Formula & Symmetry & System & Method & Atomic volume [Å³ per atom] \\
\hline
monoclinic CoNi2Se4 & C2/m & +1% isotropic strain within the (010) plane & PBEsol & 15.8 \\